At the rVV10 level, P on the Te site (next to 3 Mo) in ordered W0.5Mo0.5Te2 [P-6m2] (1/16 substitution) (remark: doubtful: the moment doesn't fit the electron count, so bands are partly filled on this k-mesh) shows a net spin magnetization integrated over the cell of 0.580 μ_B and a max. atomic spin moment ms of 0.077 μ_B.

According to WC, a film with its surfaces parallel to the (001) planes of NbTa2Si6 (thickness ≈ 13 Å, indexed as {0001} in the underlying hexagonal cell, W substituted for the outermost Ta) has an average DOS within approximately ±0.2 eV of the Fermi level of 0.465 states/eV per atom.

According to PBE+rVV10L, the (110) surface of ScTaGa2As2 [F222] (6.6 Å film) (remark: doubtful: it includes the strain energy of another functional's geometry) has a γ_surf of 1.27 J/m².

According to GGA-PBEsol, Co [Fm-3m] has a net magnetization of 1.60 μB per atom. Experiment gives it a saturation moment per atom of 1.7 μB (close-packed cubic).